According to r2SCAN+rVV10, Ge on Mo's site in 2H-MoTe2 in P63/mmc (remark: this charge state isn't settled) has a nearest-neighbour Ge–Te distance, charge state +1 of 2.68 angstrom and a magnitude of the Ge displacement from its lattice site for defect charge +1 of 1.10 angstrom.